First-principles data

Pb3O4 (trilead tetraoxide) (space group Pbam, orthorhombic), Ru incorporated on the Pb sublattice (Ru_{Pb}) (site 2 of 2), 1 in 12
functional: r2SCAN+rVV10
substitution energy: 2.55 eV

Ba4MgIn (space group P4/mmm), neutral Ba vacancy (4-fold site), 24-atom cell, from the pure elements
functional: vdW-DF2
remark: doubtful: it includes the strain energy of another functional's geometry
E_f: 1.10 eV

VRh2Pt (space group Ama2), (100) surface, 6.5 Å film
functional: PET-OMat-S (machine-learned potential)
E_surf: 2.02 J/m²

Ti3RhCo8 (space group P2/m, monoclinic)
functional: DFT-r2SCAN
remark: doubtful
K_0: 198 GPa

V2Fe3Pt3 (space group Pmmm, orthorhombic), neutral antisite vanadium on the Fe sublattice (site 1 of 3), 32-atom cell, from the pure elements
functional: DFT-PBEsol
remark: doubtful
E_f: 0.40 eV

Pd2Ni(100) slab (space group I4/mmm, tetragonal), 5.4 Å film
functional: DFT-r2SCAN
avg. NN distance r_NN: 2.460 Å
film thickness measured between the outermost atomic centers: 4.026 Å
minimum distance between any two atoms: 2.298 Å

Rb2PdF2Cl2 (space group Pmm2, orthorhombic), neutral Cl interstitial (Cl_{i}), 28-atom cell, from the pure elements
functional: DFT-PBEsol
E_f: 0.59 eV

TaPt(110) slab (space group P4/mmm, tetragonal), 17.8 Å film
functional: DFT-PBEsol
calculated band gap: 0.00 eV
expt.: bulk TaPt (phase not stated): band gap 0 eV (a metal, no gap)

FePt2Au(11-20) slab (space group R-3m, rhombohedral), 5.5 Å film
functional: r2SCAN+rVV10
remark: doubtful: it includes the strain energy of another functional's geometry
E_surf: 2.16 J/m²

Hf2CN (space group R3m), neutral N-on-C antisite, 28-atom cell, from the pure elements
functional: OFR2
remark: doubtful: it includes the strain energy of another functional's geometry
E_f: -2.44 eV

Sr2Rh2GeSi (space group P4mm, tetragonal), K incorporated on the Sr sublattice (K_{Sr}) (next to 4 Rh and 4 Si), 1 in 8
functional: DFT-HSE06
D(E) averaged from about 0.4 eV below to about 0.4 eV above E_F: 0.432 states/eV per atom

InGa2NAs2 (space group Imm2, orthorhombic), Si incorporated on the Ga sublattice (Si_{Ga}) (next to 4 As), 10% Si
functional: DFT-HSE06
D(E) averaged from about 0.4 eV below to about 0.4 eV above E_F: 0.110 states/eV per atom